Q: What does HISS give for phosphorus substituting for a threefold-coordinated silicon atom bonded to three nitrogen atoms close to the interface of SiO2 on Si3N4 (2.0 Å into the amorphous Si3N4 from interface 1) (remark: one site in one model; not checked against measurements)?
A: The passivation reaction energy (negative if exothermic) exchanging atoms with black P and Si (Fermi level at mid-gap of amorphous Si3N4) is -0.04 eV.

Q: What does r²SCAN give for a Si dangling bond (backed by three Si, a model of the Pb1 centre) with P in place of the Si near the interface of Si(001)/Si4O5N2 interface (1.1 Å into the Si from interface 2) (remark: one site in one model; not checked against measurements)?
A: The passivation reaction energy (negative if exothermic) exchanging atoms with black P and Si (Fermi level at mid-gap of Si) is -1.47 eV.

Task: estimate the HSE result for a Si dangling bond (backed by three N) with P in place of the Si near the interface of Si3N4 on the polar faces of GaN (1.0 Å into the amorphous Si3N4 from interface 2, the N face, (000-1), of GaN against Si3N4) (remark: one site in one model; not checked against measurements).
Answer: passivation reaction energy (negative if exothermic) exchanging atoms with black P and Si (Fermi level at mid-gap of GaN) 2.15 eV

Task: estimate the HISS result for a near-interface Si dangling-bond defect in HfO2/Si(001) (three Si neighbors) after substitution of P for the undercoordinated atom (0.6 Å into the Si from interface 1, the upper (001) face of Si against HfO2) (remark: one site in one model; not checked against measurements).
Answer: passivation reaction energy (negative if exothermic) exchanging atoms with black P and Si (Fermi level at mid-gap of Si) -1.40 eV

Task: estimate the HSE result for a Si dangling bond (backed by three Si, a centre of the Pb family) with P in place of the Si near the interface of SiO2/Si(001) (model 3) (0.9 Å into the Si from interface 1) (remark: one site in one model; not checked against measurements).
Answer: passivation reaction energy (negative if exothermic) exchanging atoms with black P and Si (Fermi level at mid-gap of Si) -1.66 eV

Q: What does HISS give for a Si dangling bond (backed by two Si and one O) with P in place of the Si near the interface of Al2O3 on Si(001) (0.6 Å into the Si from interface 2, the lower (001) face of Si against Al2O3) (remark: one site in one model; not checked against measurements)?
A: The passivation reaction energy (negative if exothermic) exchanging atoms with black P and Si (Fermi level at mid-gap of Si) is -0.80 eV.

Q: What does r²SCAN give for a Si dangling bond (backed by one Ge, one O and one Si) with P in place of the Si near the interface of HfO2/SiO2 on Si0.75Ge0.25(001) strained to Si (0.6 Å into the Si0.75Ge0.25 from interface 1, the upper (001) face of Si0.75Ge0.25 against SiO2) (remark: one site in one model; not checked against measurements)?
A: The passivation reaction energy (negative if exothermic) exchanging atoms with black P and Si (Fermi level at mid-gap of Si0.75Ge0.25) is -0.20 eV.

Q: What does HISS give for a Si dangling bond (backed by three C) with P in place of the Si near the interface of SiO2 on the polar faces of 4H-SiC (model 3) (0.7 Å into the 4H-SiC from interface 1, the Si face, (0001), of 4H-SiC against SiO2) (remark: one site in one model; not checked against measurements)?
A: The passivation reaction energy (negative if exothermic) exchanging atoms with black P and Si (Fermi level at mid-gap of 4H-SiC) is -0.24 eV.